Simulation summary

r²SCAN ΔSCF on HSE06 geometries run on (001) silicon with a nitrided SiO2 dielectric, Si atom (bonded to 1 O at 1.64 Å, 2 N at 1.76 to 1.82 Å and 1 Si at 2.44 Å; 1.3 Å into the amorphous SiO2 from the interface) in a stack (remark: atoms' shifts narrowly missed their lab check; one small model of the interface; the frozen core made Si's shifts 12% too large in test molecules; includes this model's interface dipole) finished: EB − ⟨EB⟩ for Si 2p (average taken inside the Si layer) = 2.78 eV
PBEsol ΔSCF on r²SCAN geometries run on β-Si3N4 (space group P63/m, No. 176), interstitial silver, charge -1, atom: Si with 4 N at 1.78 to 1.83 Å, 2.5 Å from the defect (remark: such values missed their lab check; the frozen core may make Si's shifts 10 to 20% too large) finished: EB(Si 2p) − EB(Si 2p, perfect crystal) = -1.02 eV